Calculated properties

With r2SCAN+rVV10, we obtain for PdYSb [No. 186] a volume of 22.2 Å³ per atom.

Calculations on K8Hg2In5VTe16 [Cmm2] with r2SCAN+rVV10 (remark: the magnetic order is undecided) yield a largest atomic moment of 1.34 μB, a magnetisation of 0.01 T, a size of the spin polarisation at Fermi level of 23 % and a lead of parallel spins over the best other order of -1 meV per magnetic atom.

Calculations on liebenbergite (nickel orthosilicate) with r2SCAN yield a bulk modulus of 165 GPa. When it is measured, the bulk modulus is 165.3 GPa (olivine, single crystal, 298 K, adiabatic, Hill average of single-crystal constants, Brillouin scattering).

Calculations on MoV₃Ta₃Se₁₄ [No. 146] with r2SCAN+D4 yield a shear modulus of 24 GPa and a Young's modulus of 60 GPa.

With r2SCANh, we obtain for PtAgO₃ [No. 63] a calculated band gap of 0.00 eV.

Calculations on Al₆Ba₄O₁₃ [No. 217] with r2SCAN yield a shear modulus of 32 GPa and a Young's modulus of 85 GPa.

Calculations on the (202̄1) surface of ε-InNi (treated as non-magnetic) with r2SCAN yield a work function of 4.35 eV.

Calculations on PrO [Fm-3m] with r2SCAN yield a formation energy of -2.93 eV per atom.